First-principles data

Q: What does r²SCAN+rVV10 give for a Cl atom (in BCl2; bonded to B, and to 2 W of the surface) of the adsorbed product of the step BCl3 → BCl2* + Cl* on clean W(110) (0.88 nm⁻² coverage) (remark: the product may have lower forms)?
A: The bond length d(Cl-B) is 1.93 angstrom, the d$_{min}$(Cl_ads–W_surf) is 2.57 angstrom, the distance from Cl to the farthest surface W atom bonded to it is 2.69 angstrom and the height h above the top non-H atom of the adsorbate-free slab is 2.3 angstrom.